Calculated properties

Y$_3$RuZn$_2$ [Cmmm] was studied in r²SCAN, where its shear modulus equals 37.0 GPa, its E-modulus equals 95.8 GPa, its Poisson coefficient equals 0.29, its theoretical density equals 6.39 g cm⁻³, its bulk modulus B equals 77.3 GPa and its universal elastic anisotropy (A$_U$) equals 0.15.

Mg$_2$Ir$_5$ZnSi$_2$ [P4/mbm] was studied in r²SCAN, where its shear modulus equals 72.8 GPa, its E-modulus equals 195 GPa, its Poisson coefficient equals 0.34, its theoretical density equals 12.8 g cm⁻³, its bulk modulus B equals 203 GPa and its universal elastic anisotropy (A$_U$) equals 1.8.

Pb2Bi2Se5 [P-3m1] was studied in r2SCAN+rVV10, where its shear modulus equals 23.3 GPa, its E-modulus equals 58.4 GPa, its Poisson coefficient equals 0.25, its theoretical density equals 7.82 g cm⁻³, its bulk modulus B equals 37.9 GPa and its universal elastic anisotropy (A$_U$) equals 1.5.

Within r²SCAN, Ba$_2$IrH$_5$ [I4mm] is found to have a shear modulus of 19.5 GPa, an E-modulus of 50.2 GPa, a Poisson coefficient of 0.28, a theoretical density of 5.98 g cm⁻³, a bulk modulus B of 38.6 GPa and a universal elastic anisotropy (A$_U$) of 0.37.

Within r²SCAN, Ba3GaSn2O9 [P-3m1] is found to have a shear modulus of 79.4 GPa, an E-modulus of 203 GPa, a Poisson coefficient of 0.28, a theoretical density of 6.96 g cm⁻³, a bulk modulus B of 151 GPa and a universal elastic anisotropy (A$_U$) of 0.02.

Pd$_5$Se$_4$ [P2$_1$/c] was studied in r²SCAN, where its shear modulus equals 29.7 GPa, its E-modulus equals 81.8 GPa, its Poisson coefficient equals 0.38, its theoretical density equals 8.32 g cm⁻³, its bulk modulus B equals 109 GPa and its universal elastic anisotropy (A$_U$) equals 1.6.

α-NbPt$_3$ was studied in r²SCAN, where its shear modulus equals 90.4 GPa, its E-modulus equals 244 GPa, its Poisson coefficient equals 0.35, its theoretical density equals 18 g cm⁻³, its bulk modulus B equals 271 GPa and its universal elastic anisotropy (A$_U$) equals 0.87.

Within r²SCAN, Pd$_5$In$_6$ [Immm] is found to have a shear modulus of 37.3 GPa, an E-modulus of 101 GPa, a Poisson coefficient of 0.35, a theoretical density of 9.93 g cm⁻³, a bulk modulus B of 116 GPa and a universal elastic anisotropy (A$_U$) of 0.94.